Simulation summary

Within r2SCAN meta-GGA, tetragonal Ga1 In4 Pt1 (P4/mmm) is found to have a DOS within ~0.4 eV of EF of 0.318 states/eV per atom, a shear modulus (VRH average) of 23.01 GPa, a VRH-averaged elastic modulus E of 62.14 GPa, an elastic tensor component C11 of 99.67 GPa, an elastic tensor component C12 of 63.42 GPa and an elastic tensor component C13 of 52.50 GPa.

Within DFT (PBEsol), P substituting for B (6-fold site) in Nb7Ru6B8 (P6/m) (1 in 16) is found to have a DOS within ~0.4 eV of EF of 0.443 states/eV per atom.

Ca4In2Ga2P3N (I4mm) was studied in DFT (PBEsol) (remark: doubtful), where its DOS within ~0.4 eV of EF equals 0.268 states/eV per atom.

Within HISS, a neutral silicon-on-copper antisite defect (SiCu) (next to 8 Cu and 2 Si) in triclinic Ca1 Cu11 Si1 (P-1) (26-atom cell) is found to have a DOS within ~0.4 eV of EF of 0.231 states/eV per atom.

Ta3MoN2 (P3m1) was studied in r2SCAN meta-GGA, where its DOS within ~0.4 eV of EF equals 0.497 states/eV per atom.

A neutral ruthenium vacancy (VRu) in orthorhombic Ir5 Ru1 (Cmmm) (36-atom cell) was studied in HSE06 hybrid DFT, where its DOS within ~0.4 eV of EF equals 0.736 states/eV per atom.

Within rVV10, Hf3V2Se9Te (P3m1) is found to have a DOS within ~0.4 eV of EF of 0.433 states/eV per atom, a DOS spin polarization near EF of 64.36 % and a largest local magnetic moment (spin contribution) of 1.333 μB.

Within HSE12s, Hf3Co4Ge2Si2 (Immm) (remark: doubtful: the run may have ended in a false, metastable or unconverged electronic or spin state) is found to have a DOS within ~0.4 eV of EF of 0.303 states/eV per atom.

A neutral antimony vacancy (VSb) in tetragonal N1 Pt1 Sb1 Sr2 (P4/mmm) (30-atom cell) was studied in DFT-LDA, where its DOS within ~0.4 eV of EF equals 0.298 states/eV per atom.

A neutral magnesium vacancy (VMg) (site 3 of 3) in tetragonal Au4 Ge1 Mg5 (P4/mmm) (40-atom cell) was studied in r2SCAN+SOC, where its DOS within ~0.4 eV of EF equals 0.269 states/eV per atom.

A carbon-on-oxygen substitution (CO) in tetragonal La1 O2 Sb1 Y1 (I4mm) (1 in 10) was studied in DFT (PBEsol), where its DOS within ~0.4 eV of EF equals 0.354 states/eV per atom.

A zinc-on-indium substitution (ZnIn) (site 2 of 2) in tetragonal Au1 In3 Pd12 (P4/mmm) (1 in 6) was studied in DFT (PBEsol), where its DOS within ~0.4 eV of EF equals 0.825 states/eV per atom.

Within r2SCAN meta-GGA, tetragonal Ge1 Mo1 Si3 W1 (P4/mmm) is found to have a DOS within ~0.4 eV of EF of 0.121 states/eV per atom.

A neutral carbon vacancy (VC) in orthorhombic C1 Ge5 Si2 (Cmm2) (32-atom cell) was studied in HSE03 (remark: doubtful: a label or description may not fit the structure that was computed), where its DOS within ~0.4 eV of EF equals 0.144 states/eV per atom.

TaS3 (P21/m) was studied in DFT-LDA, where its DOS within ~0.4 eV of EF equals 0.170 states/eV per atom.

Within TM, a manganese-on-tantalum substitution (MnTa) in orthorhombic Ir1 Si1 Ta1 (Pnma) (1 in 8) is found to have a DOS within ~0.4 eV of EF of 0.399 states/eV per atom, a DOS spin polarization near EF of 8.46 %, a M_tot per cell of 2.904 μB and a largest local magnetic moment (spin contribution) of 3.315 μB.